According to transition-state theory on HSE06-D3(BJ)//r2SCAN+rVV10, the reaction O-[C4H12NSi]* + Hf(OiPr)4 → O-Hf(OiPr)3* + [C4H12NSi]OiPr (Hf(OiPr)4 = tetraisopropoxohafnium) at a full inhibitor layer of bis(dimethylamino)dimethylsilane (bound by SiMe2(NMe2)2 + H* → SiC4H12N* + C2H7N; 2.1 per nm²), less one molecule per cell, on amorphous SiO2 with 4.1×10¹⁴ OH/cm² (1.45 nm² slab cell, gas phase at 10 Pa) (remark: not checked against measurements; an unconfirmed saddle; crowded by its periodic images; one patch of a glass that a learned potential made; the reference layer relaxed to a lower form; the slab has a lower form; with estimated vibrations) has a lg(k/s⁻¹) for the reaction starting from the adsorbed state, 250 °C of -6.4.
According to transition-state theory on HSE06-D3(BJ)//r2SCAN+rVV10, the reaction [C5HF6O2]* + Hf(NMe2)4 → NMe2* + [C5HF6O2]Hf(NMe2)3 (Hf(NMe2)4 = tetrakis(dimethylamido)hafnium) at a full inhibitor layer of hexafluoroacetylacetone (enol) (bound by Hhfac + NH2* → C5HO2F6* + NH3; 1.7 per nm²) on amorphous Si3N4 with 4.3 NH2 and 4.3 NH per nm² (1.16 nm² cell, gas at 10 Pa) (remark: not checked against measurements; its edge-sharing tetrahedra may be unusually reactive; one patch of a glass that a learned potential made; the slab has a lower form; with estimated vibrations) has a lg(k/s⁻¹) for the reaction starting from the adsorbed state, 250 °C of -14.2.